- FePd$_4$Cu [Cmmm, No. 65]: DFT (r2SCAN) C$_{44}$ 93.2 GPa, C$_{55}$ 80.5 GPa, C$_{66}$ 91.6 GPa
- Ba$_2$Bi$_2$O$_2$Te$_3$ [C2/m, No. 12]: r2SCAN+rVV10 C$_{11}$ 50.1 GPa, C$_{12}$ 29.7 GPa, C$_{13}$ 21.8 GPa, C$_{22}$ 77.6 GPa, C$_{23}$ 16.1 GPa, C$_{33}$ 74.4 GPa
- Ta$_3$W [Cmcm, No. 63]: DFT (r2SCAN) C$_{11}$ 325 GPa, C$_{12}$ 167 GPa, C$_{13}$ 186 GPa, C$_{22}$ 327 GPa, C$_{23}$ 181 GPa, C$_{33}$ 329 GPa
- alpha-NaMnO2 [C2/m]: r2SCAN+U C$_{46}$ 19.1 GPa
- Ru$_4$Al$_{13}$ [C2/m, No. 12]: DFT (r2SCAN) C$_{44}$ 70.5 GPa, C$_{55}$ 90.1 GPa, C$_{66}$ 87.7 GPa, C$_{15}$ -1.0 GPa, C$_{25}$ 8.5 GPa, C$_{35}$ -5.6 GPa
- YC$_2$ [C2/m, No. 12]: DFT (r2SCAN) C$_{44}$ 14.0 GPa, C$_{55}$ 69.5 GPa, C$_{66}$ 82.7 GPa, C$_{15}$ -32.8 GPa, C$_{25}$ -15.0 GPa, C$_{35}$ 56.3 GPa
- Y5TiN6 [C2/m]: DFT (r2SCAN) C$_{46}$ 0.5 GPa
- TaV$_3$W$_4$ [Pmmm, No. 47]: DFT (r2SCAN) C$_{44}$ 95.2 GPa, C$_{55}$ 67.9 GPa, C$_{66}$ 46.8 GPa
- Sc$_4$Pt$_5$Ag [P4/mmm, No. 123]: DFT (r2SCAN) C$_{11}$ 205 GPa, C$_{12}$ 154 GPa, C$_{13}$ 107 GPa, C$_{33}$ 247 GPa, C$_{44}$ 59.1 GPa, C$_{66}$ 81.1 GPa
- Y$_3$Ga$_3$Al [C2/m, No. 12]: DFT (r2SCAN) C$_{46}$ 0.1 GPa
- Hf$_3$Ru$_4$Sn [Pmmm, No. 47]: DFT (r2SCAN) C$_{44}$ 139 GPa, C$_{55}$ 102 GPa, C$_{66}$ 101 GPa
- La$_2$AgSe [Cmcm, No. 63]: r2SCAN+rVV10 C$_{11}$ 94.2 GPa, C$_{12}$ 29.0 GPa, C$_{13}$ 69.6 GPa, C$_{22}$ 103 GPa, C$_{23}$ 40.5 GPa, C$_{33}$ 95.7 GPa
- Y12Ni6Sb [Im-3]: DFT (r2SCAN) C$_{11}$ 98.2 GPa, C$_{12}$ 40.8 GPa, C$_{44}$ 26.9 GPa
- BaNiGa [P2$_1$3, No. 198]: DFT (r2SCAN) C$_{11}$ 67.3 GPa, C$_{12}$ 41.2 GPa, C$_{44}$ 12.2 GPa
- La2CuAlS5 [Cmc21]: DFT (r2SCAN) C$_{44}$ 29.1 GPa, C$_{55}$ 49.0 GPa, C$_{66}$ 46.6 GPa
- RbNa$_2$Ag$_3$Sb$_2$ [R-3m, No. 166]: r2SCAN+rVV10 C$_{11}$ 54.2 GPa, C$_{12}$ 19.8 GPa, C$_{13}$ 18.6 GPa, C$_{33}$ 35.5 GPa, C$_{44}$ 22.6 GPa, C$_{14}$ -4.5 GPa